First-principles data

Y6CuAu5 (Cmmm) by r2SCAN => CIE L* 68, a* (CIELAB colour) 8, colour coordinate b* 8, CIELAB chroma C* 12
Zr12AuIn3 (P4/mmm) by r2SCAN => CIE L* 81, a* (CIELAB colour) 0.00, colour coordinate b* 5, CIELAB chroma C* 5
La2Au3Zn4Al (P-4m2) by r2SCAN => CIE L* 80, a* (CIELAB colour) 1, colour coordinate b* 7, CIELAB chroma C* 7
La4Pt3Au (Pmm2) by r2SCAN => CIE L* 68, a* (CIELAB colour) 5, colour coordinate b* -4, CIELAB chroma C* 7
Fe3Pt2 (P4/mmm) by r2SCAN => CIE L* 81, a* (CIELAB colour) -2, colour coordinate b* 1, CIELAB chroma C* 2
PdTl2 (I4/mcm) by r2SCAN => CIE L* 86, a* (CIELAB colour) 2, colour coordinate b* 8, CIELAB chroma C* 9
Zr2Co2Pt (P4/mbm) by r2SCAN => CIE L* 79, a* (CIELAB colour) 2, colour coordinate b* 0.00, CIELAB chroma C* 2
CaPt3Sn2 (P6/mmm) by r2SCAN => CIE L* 78, a* (CIELAB colour) 5, colour coordinate b* 6, CIELAB chroma C* 8
NiV2S4 (Fd-3m) by r2SCAN => CIE L* 65, a* (CIELAB colour) 3, colour coordinate b* -2, CIELAB chroma C* 3
ScNiIrAl (F-43m) by r2SCAN => CIE L* 68, a* (CIELAB colour) 5, colour coordinate b* 1, CIELAB chroma C* 5
Y3SbAs2 (Immm) by r²SCAN+rVV10 => CIE L* 67, a* (CIELAB colour) 0.00, colour coordinate b* 0.00, CIELAB chroma C* 0.00
Au3In2Sn (P2_1/m) by r2SCAN => CIE L* 93, a* (CIELAB colour) 0.00, colour coordinate b* 0.00, CIELAB chroma C* 1
Sr2HgBi2 (Cmc2_1) by r²SCAN+rVV10 => CIE L* 74, a* (CIELAB colour) 0.00, colour coordinate b* 1, CIELAB chroma C* 1
CaLaNiCu (Amm2) by r2SCAN => CIE L* 79, a* (CIELAB colour) -2, colour coordinate b* 2, CIELAB chroma C* 3
Ti3Mo3Sb2 (R32) by r2SCAN => CIE L* 81, a* (CIELAB colour) -1, colour coordinate b* 0.00, CIELAB chroma C* 1
La2Co (Pnma) by r2SCAN => CIE L* 80, a* (CIELAB colour) -1, colour coordinate b* -2, CIELAB chroma C* 2